We ran r²SCAN on the 18 non-hydroxyl O atoms (those within 4 Å of the defect) at an O vacancy holding two H (charge +2; as one H on metal and a hydroxyl; the missing O was bonded to 3 In and 1 Zn; nearest metals In at 2.1 Å, In at 2.1 Å, In at 2.6 Å, Zn at 2.7 Å and Ga at 3.2 Å) in melt-quenched amorphous InGaZnO4 (quench rate 3 K/ps) (remark: not checked against measurements; a learned potential made the glass; without the cell's charged background, about 0.2 eV higher per unit of positive charge) and found that its site-averaged initial-state O 1s CLBE shift relative to the same sites without the defect is 0.24 eV.
We ran r2SCAN+rVV10 on rhodium cluster (n = 4) on a bare monoclinic-phase HfO2(-111) substrate (unreacted adsorbed state) (remark: this method missed its lab check) and found that its energy of the heaped or upright form less the flat-lying form is -0.42 eV.
We ran ωB97M-V//ωB97X-D3(BJ) on gaseous TiCl3(acac) (name: (acetylacetonato)trichlorotitanium) and found that its C 2p character of the vertically ionized orbital is 58 %, its O 2p character of the vertically ionized orbital is 29 %, its Cl 3p character of the vertically ionized orbital is 6 % and its r_rms (ionized orbital, vertical ionization) is 1.9 angstrom.
We ran r2SCAN molecular dynamics on one impact of a neutral 15 eV Ar atom on bare Si(100), with buckled dimers (p(2×2)) (incident along the normal, aimed at a point 0.1 Å from the middle of the widest gap between the top atoms, on a line that passes 2.00 Å from Si 1.4 Å below the top and 0.10 Å from Si 2.7 Å below the top, slab at 0 K, depths below the host's highest atom, negative above it) (remark: one trajectory, not a mean) and found that its ΔPE at 1.3 fs is -0.02 eV, its ΔPE at 8.9 fs is 0.04 eV, its ΔPE at 16.6 fs is 0.36 eV, its ΔPE at 24.4 fs is 1.48 eV, its ΔPE at 32.8 fs is 4.65 eV and its ΔPE at 46.5 fs is 9.28 eV.